Calculated properties

Within r2SCAN+rVV10, the reaction Ru(chd)(CO)3 → Ru(chd)(CO)2* + CO* (Ru(chd)(CO)3 = tricarbonyl(1,3-cyclohexadiene)ruthenium) at a full inhibitor layer of butanal (bound by butanal → C4H7O* + ½ H2; 3.8 per nm²), less one molecule per cell, on clean Ru(0001) (1.57 nm² cell) (remark: the inhibitors move aside, over an unknown barrier) is found to have a reacting Ru-C distance at the transition state (shorter of two) of 1.89 Å and a reacting Ru-C distance at the transition state (longer of two) of 3.00 Å.